First-principles data

Formula & Space group & Case & Functional & Remark & Surface formation energy [J m⁻²] \\
\hline
(010) ZrInSb2 surface & Amm2, orthorhombic & 5.9 Å thick layer & MACE-MPA-0 (machine-learned potential) & - & 0.8 \\
(11-20) HgZn4Se2Te3 surface & R3m, rhombohedral & 8.5 Å thick layer & DFT-PBEsol & - & 0.2 \\
(110) MgYAuAg surface & F-43m, cubic & 4.9 Å thick layer & DFT (r2SCAN) & - & 1.0 \\
(110) TiTaCo2 surface & P4/mmm, tetragonal & 8.0 Å thick layer & DFT (r2SCAN) & - & 2.4 \\
(001) KZrF5 surface & Immm, orthorhombic & 4.6 Å thick layer & DFT-PBEsol & - & 0.2 \\
(100) Y2RhAl4Ge2 surface & I4/mmm, tetragonal & 8.3 Å thick layer & WC & doubtful: it includes the strain energy of another functional's geometry & 1.5 \\
(11-20) Hf2CBi surface & P6_3/mmc, hexagonal & 6.8 Å thick layer & r2SCAN+SOC & doubtful: it includes the strain energy of another functional's geometry & 1.6 \\
(100) LaPt surface & Cmcm, orthorhombic & 3.9 Å thick layer & GAM & doubtful: it includes the strain energy of another functional's geometry & 0.8 \\
CoNi3Cu2 & P4mm & (110) surface, 3.5 Å film & LDA+SOC & doubtful: it includes the strain energy of another functional's geometry & 2.6 \\
Au2Cu2SnSb & I4mm & (100) surface, 8.3 Å film & hybrid DFT (HSE06) & doubtful: it includes the strain energy of another functional's geometry & 0.8 \\
(10-11) HfNi6Si6 surface & P6/mmm, hexagonal & 11.1 Å thick layer & SevenNet-0 (machine-learned potential) & - & 1.2 \\
(11-20) Cu3Al4 surface & R3m, rhombohedral & 5.5 Å thick layer & DFT (LDA) & doubtful: it includes the strain energy of another functional's geometry & 1.3 \\
TiV3C2P2 & P3m1 & (11-20) surface, 6.1 Å film & DFT (r2SCAN) & - & 2.6 \\
(11-20) Si4CGe3 surface & P3m1, trigonal & 7.4 Å thick layer & hybrid DFT (HSE06) & doubtful: it includes the strain energy of another functional's geometry & 0.6 \\
Ni2Cu & I41/amd & (101) surface, 10.3 Å film & r2SCAN+rVV10 & doubtful: it includes the strain energy of another functional's geometry & 2.7 \\
AgZnAsO4 & I-4 & (100) surface, 12.4 Å film & hybrid DFT (HSE06) & - & 0.6 \\